When a (100) slab of orthorhombic francium sodium phosphide FrNa2P [Pmmn] (5.0 Å thin film) is calculated with r2SCAN+D4, the surface energy γ is 0.33 J/m^2.

When a (100) slab of monoclinic intermetallic Mo2Rh2Pt5 [C2/m] (8.2 Å thin film) is calculated with DFT (LDA), the density of states N(E) averaged over approximately EF ± 0.2 eV is 1.018 states/eV per atom.

When a (11-20) slab of trigonal Zr2TaSiC4 [P3m1] (8.5 Å thin film) is calculated with DFT-r2SCAN, the average distance from each atom to its closest neighbor is 2.006 Å, the film thickness measured between the outermost atomic centers is 7.199 Å and the shortest nearest-neighbor distance is 1.809 Å.

When C11b Cr2Al is calculated with DFT-PBEsol, the density of states N(E) averaged over approximately EF ± 0.4 eV is 0.779 states/eV per atom.

When Cd at the Hg position (site 1 of 3) in triclinic mercury zinc telluride Hg3Zn4Te7 [P1] (1 out of 6) is calculated with DFT-r2SCAN, the substitutional energy is -0.74 eV.

We ran DFT-PBEsol on a (010) slab of orthorhombic indium aluminum nitride InAlN2 [Pna21] (6.6 Å thin film) and found that its computed smallest valence-to-conduction band gap at the same k-point is 1.305 eV. In experiments on Al0.5In0.5N (alloy, wurtzite, P63mc), the optical gap is 2.56 eV (film, sputtered on sapphire, degenerate n-type 10^20-10^21 cm-3, Burstein-Moss shifted).

We ran DFT-PBEsol on a (110) slab of monoclinic intermetallic BaAu2Al3 [C2/m] (8.4 Å thin film) and found that its surface energy γ is 1.02 J/m^2.

We ran SCAN on Al substituting for Ni (14-fold site) in Ni2Ge [P63/mmc] (25% Al) and found that its density of states N(E) averaged over approximately EF ± 0.4 eV is 0.334 states/eV per atom.

When Re substituting for Bi in MgBi2O6 [P42/mnm] (1 in 8) is calculated with DFT-PBEsol (remark: doubtful), the net spin magnetization integrated over the cell is 0.222 μB and the largest on-site spin moment is 0.063 μB.

We ran v2-sregTM on the (110) surface of Au5Ag4Al [P4/mmm] (8.3 Å film) (remark: doubtful) and found that its density of states N(E) averaged over approximately EF ± 0.2 eV is 0.259 states/eV per atom.

When a (100) slab of tetragonal strontium palladium silver silicide SrPdAgSi2 [I-4m2] (6.5 Å thin film) is calculated with DFT-PBEsol, the density of states N(E) averaged over approximately EF ± 0.2 eV is 0.666 states/eV per atom.

When a (010) slab of arsenopyrite-type FeAsTe (6.0 Å thin film) is calculated with HSEsol, the CBM depth below vacuum is 4.60 eV.